First-principles data

HSE06-D3(BJ)//r²SCAN+rVV10 gives the etch step (*Si)SiF3 + HCl(g) → *SiH + SiClF3(g) (HCl breaking the last Si-Si back bond; once the site has reacted with 2 HF) on Si(111), with one H on each top Si atom (1.15 nm² cell) (remark: r2SCAN+rVV10 missed its lab check on barriers; a higher saddle may lie on the way; other bonds change too) an intrinsic activation energy (relative to the adsorbed reactant) of 1.89 eV, a transition-state energy vs. reactants at infinite separation of 1.67 eV and an energy barrier of the back reaction from the adsorbed products of 2.27 eV.

ωB97M-V//r²SCAN+rVV10 gives the reaction CF3COOH → O2CCF3* + H* (opening one of the surface's Si-O bonds) on methylated amorphous SiO2 (a model of SiOCH), with 2.8 Si-CH3 and 1.4 OH per nm² (1.45 nm² cell) (remark: r2SCAN+rVV10 missed its lab check on barriers; one patch of a glass that a learned potential made; the slab may have a lower form) an E_a from the adsorbed state of 1.59 eV and an E_TS − E(separated reactants) of 0.80 eV.